Calculated properties

compound	symmetry	case	theory	remark	result
TiN(001)/m-ZrO2(010)/TiN(001) stack with 5.5 extra O atoms per nm²	-	Ti atom (bonded to 5 N at 2.00 to 2.38 Å, 1 O at 2.20 Å and 1 Cl at 2.39 Å; bonded to the added Cl; in the electrode's outer plane) at Cl on O's site (2.1 Å into the monoclinic ZrO2(010) from the electrode's outer plane) in a stack	PBEsol ΔSCF on r²SCAN geometries	atoms' shifts narrowly missed their lab check; one small model of the interface	core-level Ti 2p binding-energy shift (relative to the same atom without the defect) -0.57 eV; initial-state part of the Ti 2p shift (relative to the same atom without the defect) -0.46 eV; final-state (screening) part of the Ti 2p shift (relative to the same atom without the defect) -0.11 eV
free-standing wurtzite (P6_3mc) ZnO(0001) slab with 6 cation layers	-	cell: 2×2, cell area: 36 Å², adsorbates per cell: 2 × (Cl⁻ on positive face + H⁺ on negative face)	LDA on r²SCAN+rVV10 geometries	not checked against measurements; rough, as the bare film leaves this phase	energy change from the bare film (per pair of charges put on the faces, taking up HCl, negative if favorable) -2.997 eV
amorphous organosilica (SiCOH) with a quarter of its siloxane linkages replaced by Si-CH2-Si (represented by Si32C16O48H32)	-	one Cl2 molecule, lowest-energy site in one cell, centered 2.85 Å from the nearest atom of the pristine glass, shortest contact Cl–H 2.42 Å	PBE0-D3(BJ) on r²SCAN+rVV10 geometries	not checked against measurements; the glass is a bond-switching model; for the intact gas, which may also react with the glass	solution energy (from the free gas, negative if bound) -0.50 eV
the aqueous cleavage of the Si-O bond of Si(OH)3-OGa(OH)2(H2O) (a cluster model of a silicate of Ga) by OH⁻	-	3 further explicit waters, etchant at 1 mol/L, an alternative to the lowest path found, associative path	LC-ωPBE-D3(BJ)/SMD//B3LYP-D4	this method missed its lab check; the metal has fewer neighbors than in many solids, so may react far more easily than its film; the metal may hold too few waters; forms with a further bridge, which can be much lower, were left out	Gibbs energy barrier at 25 °C (largest rise from the reactants or any minimum reached first) 100.3 kJ/mol
cyclo[CH2CH2CH2CHCHCH] adsorbed on Ru(10-11)	-	-	RPBE//rev-vdW-DF2	the same calculation in rev-vdW-DF2 missed its lab check	formation energy (against CH4(g) and H2(g)) 6.16 eV
geminal-silanol-terminated α-quartz SiO2(0001) (9.7 OH nm⁻²)	-	etch step (*O)2SiF2 + COF2(g) → (*O)SiF3 + *OCOF (COF2 breaking the Si-O back bond), A_cell = 1.44 nm²	r²SCAN+rVV10	-	calculated gap of the thin slab with its surface states (before the step) 6.22 eV; calculated gap of the thin slab with its surface states (with the products adsorbed) 6.18 eV
InP	F-43m	60° perfect dislocation, Burgers vector 1/2⟨110⟩, line along ⟨110⟩, glide plane (111), core structure: glide set, with a 5/7 ring and a single period, dipole array with cores 20 Å apart	HSE06 on r²SCAN geometries	not checked against measurements	line energy (core and elastic parts, mean of the In and P cores) 0.841 eV/Å
reaction HBr* → Br* + H* on Si-terminated TiSi(210) (axes b < c < a)	-	-	r²SCAN+rVV10//rev-vdW-DF2	the same calculation in rev-vdW-DF2 missed its lab check; the saddle is mainly another motion than the bond's breaking	activation barrier from the adsorbed reactant 0.04 eV; energy of the transition state relative to the gas-phase reactant -0.51 eV
amorphous InGaZnO4 of low density (5.24 g/cm³)	-	Zn atom (bonded to 4 O; 2.78 Å from the defect) at interstitial H (charge -1; as a hydroxyl; nearest metals Ga at 2.4 Å, Zn at 2.8 Å, In at 2.9 Å, Ga at 3.0 Å and Ga at 3.2 Å)	LAK on r²SCAN geometries	such values missed their lab check; a learned potential made the glass; it may ionize in a larger cell; metals trap two of the electrons, and in HSE06 such forms are almost never as stable as charge +1; includes a lasting rearrangement of the glass	quadrupole coupling C_Q of ⁶⁷Zn -33.0 MHz
2×1-reconstructed Ge(001), otherwise H-terminated	-	reaction Si2H6(g) → SiH3* + SiH3* (dissociative adsorption; SiH3 goes to the Ge atom and SiH3 to the Si atom) at the two atoms of one dimer (bare Ge and bare Si), in-plane supercell area 2.56 nm²	r²SCAN+rVV10	-	length of the new Si-Ge bond in the product 2.37 Å; length of the new Si-Si bond in the product 2.33 Å
reaction Al(acac)(CH3)* → Al(CH3)* + acac* on Rh(211)	-	acac: acetylacetonate	harmonic transition-state theory on RPBE//rev-vdW-DF2	DFT didn't follow the whole path	log10 of the forward rate constant in s⁻¹ (200 °C) 1.5; log10 of the forward rate constant in s⁻¹ (300 °C) 3.7; log10 of the forward rate constant in s⁻¹ (400 °C) 5.2; log10 of the backward rate constant in s⁻¹ (300 °C, per site at unit coverages) 2.2
(-111)-oriented monoclinic HfO2 after surface hydroxylation (2.3 × 10¹⁴ terminal and 2.3 × 10¹⁴ bridging OH groups/cm²)	-	C atom (bonded to H and 2 O) of intact adsorbed HCOOH, surface coverage 0.76 nm⁻²	HSE06 ΔSCF on r²SCAN+rVV10 geometries	not checked against measurements; at best metastable, as a reacted form is lower; less sure, as electrons probably drifted into a level that the hole pulls down	core-level C 1s binding-energy shift (relative to C bonded to H and 2 O in gaseous HCOOH) -1.08 eV
diamond cubic Si	-	carbon–antimony complex (C_{i}–Sb_{Si}), q = 0, point group Cs	HSE06 at r²SCAN's lattice	-	mean distance from C to 3 Si neighbours (for the defect's C, 64-site cell, one k-point) 1.770 Å
vapor-phase ligand metathesis of VOCl3 with BH3 giving VH(O)Cl2 and BH2Cl	-	-	r²SCAN-D4//ωB97X-D3(BJ)	not checked against measurements	transition-state enthalpy at 298 K (relative to the separated reactants, singlet path, step 1 of 2) -21.8 kJ/mol
beta-Ga2O3	-	carbon–carbon complex (C_{O}–C_{O}), charge state +2, 3-fold coordinated O site, C1 symmetry	PBEsol at r²SCAN's lattice	-	bond length C-C (at the defect) 1.258 Å
[1-10]-axis Σ11 (332) symmetric tilt CSL boundary with carbon solute atoms in body-centred cubic molybdenum	-	interstitial dopant, areal concentration 4.3×10¹⁸ m⁻²	PBEsol + Landauer transport	the same calculation in r2SCAN missed its lab check on pure metals' clean boundaries; may not be converged	specific resistance added to the clean boundary's 0.11 fΩ m²; specific resistance 0.996 fΩ m²; mean electron reflection probability 55.4 %; Landauer conductance per area 0.5561 ×10¹⁵ S/m²
reaction NiCp2* → Ni(Cp)* + (Cp)* on Si-terminated NiSi2(111)	-	-	rev-vdW-DF2	DFT didn't follow the whole path	Ni-C distance in the transition state (breaking bond) 2.12 Å; magnitude of the transition state's imaginary frequency (rigid slab) 26 cm-1; net Bader charge on the adsorbate in the transition state -0.53 e; zero-point correction to the forward barrier -0.04 eV
ZrPtGa	P-62m	r2SCAN structure	LAK + Boltzmann transport with a constant mean free path	not checked against measurements	transverse orbital magnetoresistance Δρ/ρ (averaged over three axes, with field times mean free path at 100 T nm) 0.93 %; transverse orbital magnetoresistance Δρ/ρ (averaged over three axes, with field times mean free path at 1000 T nm) 46 %; longitudinal orbital magnetoresistance Δρ/ρ (averaged over three axes, with field times mean free path at 100 T nm) 0.66 %; longitudinal orbital magnetoresistance Δρ/ρ (averaged over three axes, with field times mean free path at 1000 T nm) 26 %
the reaction CH3CH2CH2CH3* → CH3CH2CH2CH2* + H* on Al/Ir-terminated IrAl(110)	-	-	harmonic transition-state theory on r²SCAN+rVV10//rev-vdW-DF2	the same calculation in rev-vdW-DF2 missed its lab check on barriers	log10 of the forward rate constant in s⁻¹ (200 °C) 7.3; log10 of the forward rate constant in s⁻¹ (300 °C) 8.1; log10 of the forward rate constant in s⁻¹ (400 °C) 8.7; log10 of the backward rate constant in s⁻¹ (300 °C, per site at unit coverages) 5.9; log10 of the reaction probability per collision from the gas (300 °C) -3.3
amorphous In-Ga-Zn-O (In:Ga:Zn = 1:3:2)	-	Zn atom (bonded to 4 O at 1.89 to 2.08 Å), defect-free, melt-quenched sample 2	HSE06 on r²SCAN geometries	such values missed their lab check; a learned potential made the glass	quadrupole coupling C_Q of ⁶⁷Zn 16.2 MHz
gaseous CoCl2(NMe3)	-	-	r²SCAN-D4//PBE0-D3(BJ)	-	energy of the broken-symmetry doublet relative to the quartet 54.8 kJ/mol
CCHCHCC* on Al/Ni-terminated NiAl(110) precovered with 8.5 O*/nm²	-	slab cell with a surface area of 0.94 nm²	rev-vdW-DF2	the layer rearranges into a higher form than its reference, and a lower one may exist	net Bader charge on the adsorbate -2.10 e; work function change on adsorption -0.64 eV; highest harmonic wavenumber of the adsorbate 3099 cm-1
Si–O bond cleavage in Si(OH)3-OSiH3 (a cluster model of SiO2) by NH2O⁻ in aqueous solution	-	associative pathway, 3 additional explicit waters, etchant concentration 1 mol/L	LC-ωPBE-D3(BJ)/SMD//B3LYP-D4	this method missed its lab check	Gibbs energy barrier at 25 °C (largest rise from the reactants or any minimum reached first) 62.8 kJ/mol; log10 of the Eyring rate per bond in s⁻¹ (25 °C, 1 mol/L of etchant) 1.8
Al(CH3)F2 adsorbate on Al-terminated γ-TiAl (110)	-	-	rev-vdW-DF2	-	zero-point energy change on adsorption 0 eV; net Bader charge on the adsorbate -1.01 e; work function change on adsorption (one adsorbate per 1.37 nm²) 0.24 eV; highest harmonic wavenumber of the adsorbate 2998 cm-1
OH-terminated disordered RuO2 layer on Ru(0001) at 3.8 OH/nm², modelling native ruthenium oxide	-	reaction aniline → NHPh* + H* (by N-H scission), in-plane cell area 1.57 nm²	r²SCAN+rVV10	not checked against measurements; one patch of a glass that a learned potential made	reaction energy (from the separated reactants to the adsorbed products, with the surface annealed) -0.95 eV
Ni/Si-terminated NiSi(010) slab with Ti substituted for one of its top-layer Si atoms	-	axes chosen so that b < a < c	RPBE on rescaled rev-vdW-DF2 geometries	the same calculation in rev-vdW-DF2 missed its lab check on pure metals	substitution energy (Ti taken from solid Ti, Si returned to solid Si) 0.18 eV; segregation energy (from the like site 5.0 Å deep, negative if this site is favored) -0.55 eV
gaseous COI2⁺	-	doublet, cation of: diiodooxocarbon	ωB97X-D3(BJ)	-	zero-point energy 0.231 eV
clean TiN(100) surface	-	reaction ZnEt2 → C4H9Zn* + H* (by C-H scission, with the H going to the surface's N; ZnEt2 = diethylzinc), in-plane cell area 1.16 nm²	r²SCAN+rVV10	this method missed its lab check on barriers	activation barrier (from the adsorbed state) 1.43 eV; transition-state energy (relative to the separated reactants) 0.15 eV
gaseous MoO2Cl(NH2)	-	name: amidochlorodioxomolybdenum	r²SCAN-D4//ωB97X-D3(BJ)	not checked against measurements; a structure keeps a stray imaginary mode	adiabatic electron affinity 1.65 eV; anion vertical detachment energy 2.46 eV
Sr-Ge co-doped wurtzite GaN with 12.5% Sr and 12.5% Ge on the cation sites	-	zero external stress, random alloy modelled by one Ga36Sr6Ge6N48 SQS	r2SCAN	not checked against measurements	longitudinal sound speed along c at open circuit 7.15 km/s
β-Si3N4(0001) with 6.0 OH and 6.0 NH per nm², after replacing 4.0 OH per nm² by Cl	-	reaction OH(surface) + 1/2 Cl2(g) → Cl(surface) + 1/2 O2(g) + 1/2 H2(g), 1.50 nm² slab cell	r²SCAN+rVV10	not checked against measurements; the starting surface has a lower form	mean reaction energy (from zero up to this coverage) 1.78 eV
the gas-phase dissociative ionization e⁻ + RuOF → RuF⁺ + O + 2 e⁻	-	-	CCSD(T)//ωB97X-D3(BJ)	not checked against measurements; some of this molecule's thresholds have a large triples correction; a ground state's spin is unsure	thermochemical threshold energy at 0 K 13.55 eV